Simulation summary

## free-standing (101) slab of tetragonal (P42/nmc) Hf0.5Zr0.5O2 with 5 cation layers, indexed on a 3.6 × 3.6 × 5.2 Å cell, Hf and Zr in alternate planes, with 3 HCl taken up on each face per 45 Å² cell
LDA on r²SCAN+rVV10 geometries results
remark: not checked against measurements; it may have no barrier to the lower form; only metastable
energy relative to the bulk monoclinic (P21/c) phase and free HCl at 0 K: 4.8 meV per cation